First-principles data

Q: What does r2SCAN+rVV10//rev-vdW-DF2 give for N$_{2}$H$_{4}$* → NH$_{2}$NH* + H* on Ru(0001) with 2.9 trimethylenemethane units per nm² preadsorbed (1.02 nm² cell, tmm: trimethylenemethane) (remark: not checked against measurements)?
A: The energy of reaction with all species adsorbed separately is -0.64 eV.

Task: estimate the PBEsol on HSE06 geometries result for the vacancy–N complex (Vac$_{O}$–N$_{O}$) in magnesium oxide (charge 0, spin 1/2, about C2v symmetry, nucleus: O with 6 Mg at 2.08 to 2.14 Å, 2.08 Å from the atom with the most spin, mean of 2 alike).
Answer: ¹⁷O A$_{iso}$ -15.0 MHz, ¹⁷O anisotropic hfi parameter (A∥ − a)/2 -2.64 MHz, ¹⁷O C$_{Q}$ -0.56 MHz and spin-up minus spin-down electron count in the atom's Voronoi cell 0.019 electrons

Task: estimate the HSE06 hybrid DFT result for a Be-for-Zn substitution (Be$_{Zn}$) in inverse spinel zinc orthostannate (P4$_{1}$22) (4a site, CN = 6 (O), d$_{avg}$ = 2.13 Å).
Answer: lowest stable charge state q 0.00 e

Task: estimate the HSE06 hybrid DFT result for vanadium (V, which isn't a vacancy) on Zn's site in wurtzite ZnO (P63mc) (charge +1, spin 1, about C3v symmetry).
Answer: total spin population on the O atoms 0.12 electrons, total spin population on the V atoms 1.85 electrons and total spin population on the Zn atoms 0.03 electrons

Q: What does r2SCAN with semicore states give for an O atom (bonded to 2 Ga and 1 Zn at 1.83 to 2.02 Å) in amorphous GaZnO_x (Ga/Zn = 5/1) (pristine, quenched model 7) (remark: such values missed their lab check; a learned potential made the glass)?
A: The ¹⁷O quadrupole coupling constant (C_Q) is 5.31 MHz.

Task: estimate the rev-vdW-DF2 result for the reaction H2* → 2 H* on Si-terminated PtSi(011) (axes b < a < c) precovered with 11.4 F per nm² (lateral cell area: 1.58 nm²) (remark: this method missed its lab check on clean surfaces' barriers; the layer has a lower arrangement that the search missed; the surface itself rearranges; counts from the reactant's rearranged layer; the search may have missed a lower arrangement of the layer; may include a further rebuilding of the surface; the layer is metastable).
Answer: energy of the activated complex relative to the reactant in the gas phase 1.33 eV

Q: What does rev-vdW-DF2 give for O$_{2}$* → 2 O* on Me-amd-precovered Ir(111) (2.5 Me-amd nm⁻²) (1.61 nm² cell, Me-amd: N,N'-dimethylacetamidinate) (remark: this method missed its lab check on clean surfaces' barriers; any barrier to entering the layer is left out)?
A: The energy of the activated complex relative to the reactant in the gas phase is -1.87 eV.

Q: What does r2SCAN-D4//ωB97X-D3(BJ) give for the prereaction complex for gas-phase formation of MoO(CH$_{3}$S)Cl$_{3}$ and HCl from MoOCl$_{4}$ and CH$_{3}$SH by protonolysis (multiplicity = 1) (remark: not checked against measurements)?
A: The H(298 K) − ΣH(free reactants, 298 K) is -47.7 kJ/mol.

Q: What does ωB97X-D3(BJ) give for the product complex of the gas-phase protolysis WH2Cp2 + PH3 → WH2(PH2)Cp + CpH (multiplicity = 1)?
A: The W–C distance (bond broken in the reaction) is 2.25 angstrom, the Mayer bond order of the W–C bond broken in the reaction is 2.49, the H–P distance (bond broken in the reaction) is 3.74 angstrom, the Mayer bond order of the H–P bond broken in the reaction is 0.00, the separation of the tungsten and phosphorus atoms between which the reaction forms a bond is 2.52 angstrom and the bond order (Mayer) of the W–P bond formed on going from reactants to products is 1.00.

Task: estimate the rev-vdW-DF2 result for Mo(acac)3* → Mo(acac)2* + acac* on H-precovered Mo(110) (9.1 H/nm²) (1.75 nm² cell, acac: acetylacetonate) (remark: this method missed its lab check on clean surfaces' barriers; it binds differently on the clean surface).
Answer: coverage-induced shift of the transition-state energy from its clean-surface value, both relative to the gas phase 0.78 eV

Task: estimate the PBEsol ΔSCF on r2SCAN geometries result for the P–Cl complex (P$_{Te}$–Cl$_{Te}$) in cadmium telluride (charge 0, atom: Cd with 1 P at 2.47 Å and 2 Te at 2.83 Å, 2.5 Å from the defect) (remark: such values missed their lab check, which had only other elements).
Answer: Cd 3d BE shift vs. pristine crystal 0.06 eV

Task: estimate the r2SCAN on HSE06 geometries result for the H–Ca complex (H$_{i}$–Ca$_{Y}$) in cubic yttrium oxide (Ia-3) (charge -1, spin 1/2, on the Y site with 6 O at a mean 2.28 Å, about C1 symmetry, nucleus: O with 4 Y at 2.26 to 2.31 Å and 1 H at 2.50 Å, 2.5 Å from the atom with the most spin) (remark: this charge is never the stable one).
Answer: ¹⁷O C$_{Q}$ -0.88 MHz and spin-up minus spin-down electron count in the atom's Voronoi cell 0.054 electrons

Task: estimate the HSE06 on r2SCAN+rVV10 geometries result for Lu-doped antipolar orthorhombic Pbca ZrO$_{2}$ with 6.25% Lu on the cation sites and 1.56% charge-compensating O vacancies on the O sites (in-plane lattice fixed to the polar phase's (001) plane at -2% biaxial strain, most stable orientation of this phase, one Zr$_{30}$Lu$_{2}$O$_{63}$ special quasirandom structure) (remark: not checked against measurements).
Answer: energy referenced to the polar Pca21 film -31.9 meV per formula unit

Q: What does r2SCAN meta-GGA give for In_P at the P core of the 90° Shockley partial dislocation in indium phosphide (F-43m) (Burgers vector 1/6⟨112⟩, line along ⟨110⟩, glide plane (111), core structure: glide set, with the double-period reconstruction, one defect per 16.7 Å of line)?
A: The In nearest-neighbour distance at the dislocation core (q = 0) is 2.55 angstrom, the Löwdin Q(In), core site, charge state 0 is 0.03 e, the lowest-energy site to core center distance (q = 0) is 1.3 angstrom and the ΔV/V (Voronoi) of its most favorable site in the clean core (q = 0) is -5.8 %.

Q: What does r2SCAN+rVV10 give for O vacancy in the vicinity of the a-SiO$_{2}$/a-Al$_{2}$O$_{3}$ interface (0.9 Å into the amorphous SiO2 from interface 1, total charge 0, reaction: Si-Si + H2O → Si-OH + H-Si) (remark: one path at one site in one model; an end point may not be fully relaxed; the path dips below its end; the products have a lower arrangement; not checked against measurements)?
A: The ΔE$_{rxn}$ is 0.72 eV.

Task: estimate the HSE06 hybrid DFT result for Ga-site Si near the a-Al$_{2}$O$_{3}$/a-InGaZnO$_{4}$ interface (0.3 Å deep in the a-InGaZnO$_{4}$ layer measured from interface 2, bonded to 5 O) (remark: one site in one model; involves a charge at which the stack's own anions bond to each other; not converged with the cell's size; an unsure charge correction; this method missed its lab check).
Answer: U_eff (q = +2) -0.51 eV